Simulation summary

ScNiCuAl [F-43m] by r2SCAN -> lowest Γ-point phonon frequency excluding acoustic modes (imaginary reported as negative) 109.8 cm^-1
La3In2Ga [P-3m1], +0.75% uniaxial strain along [11-20] by HSE06 -> lowest Γ-point phonon frequency excluding acoustic modes (imaginary reported as negative) 62.13 cm^-1
calcium trisulfide (CaS3) [Aea2] by PET-OMAD-S (machine-learned potential) -> lowest Γ-point phonon frequency excluding acoustic modes (imaginary reported as negative) -41.26 cm^-1
Ba3NiO4 [R-3c], -1.2% uniaxial strain along [11-20] by r2SCAN -> lowest Γ-point phonon frequency excluding acoustic modes (imaginary reported as negative) -343.2 cm^-1
NiAuAg2 [R3m] by PBEsol -> lowest Γ-point phonon frequency excluding acoustic modes (imaginary reported as negative) 53.85 cm^-1
Ta3NbAs4S4 [Pm] by PBEsol -> lowest Γ-point phonon frequency excluding acoustic modes (imaginary reported as negative) 54.63 cm^-1
aluminum arsenide (AlAs), +3% shear strain between [001] and [110] by PBEsol -> lowest Γ-point phonon frequency excluding acoustic modes (imaginary reported as negative) 349.5 cm^-1, directionally averaged lattice thermal conductivity κL at 300 K 72.59 W/m-K, isotropic average of the lattice thermal conductivity tensor at 300 K in the absence of isotopic disorder 72.59 W/m-K [experimental value: unstrained AlAs (F-43m): thermal conductivity 84 W/(m K) (bulk, approximate value)]
CsCaP [P4/nmm], -1% biaxial strain in the (001) plane by r2SCAN+D4 -> lowest Γ-point phonon frequency excluding acoustic modes (imaginary reported as negative) 52.09 cm^-1, mean electronic dielectric constant ε∞ 5.252, zero-frequency electronic refractive index (directional average) 2.292, birefringence Δn (ne − no) -0.032
SrAgSi3 [I4mm], +1.2% biaxial strain in the (110) plane by r2SCAN -> lowest Γ-point phonon frequency excluding acoustic modes (imaginary reported as negative) 94.55 cm^-1
NaAlSe2 [C2], -1.2% uniaxial strain along [010] by r2SCAN -> lowest Γ-point phonon frequency excluding acoustic modes (imaginary reported as negative) 52.79 cm^-1, mean electronic dielectric constant ε∞ 2.845, zero-frequency electronic refractive index (directional average) 1.687
Ba2Pt3Ga [Pmm2] by HISS -> lowest Γ-point phonon frequency excluding acoustic modes (imaginary reported as negative) 47.31 cm^-1
MgCuPdZn [F-43m] by MACE-MPA-0 (machine-learned potential) -> lowest Γ-point phonon frequency excluding acoustic modes (imaginary reported as negative) 105.2 cm^-1
HfTi2Mo [Immm] by HSE06 -> lowest Γ-point phonon frequency excluding acoustic modes (imaginary reported as negative) 104.3 cm^-1
Mg3ZnSe4 [Amm2], +2% biaxial strain in the (010) plane by r2SCAN -> lowest Γ-point phonon frequency excluding acoustic modes (imaginary reported as negative) 29.09 cm^-1, mean electronic dielectric constant ε∞ 4.531, zero-frequency electronic refractive index (directional average) 2.129
rock-salt yttrium nitride [Fm-3m], +1.5% biaxial strain in the (001) plane by vdW-DF -> lowest Γ-point phonon frequency excluding acoustic modes (imaginary reported as negative) 144.6 cm^-1
NiZrO3 [R-3], +1.5% biaxial strain in the (10-10) plane by r2SCAN -> lowest Γ-point phonon frequency excluding acoustic modes (imaginary reported as negative) 163.6 cm^-1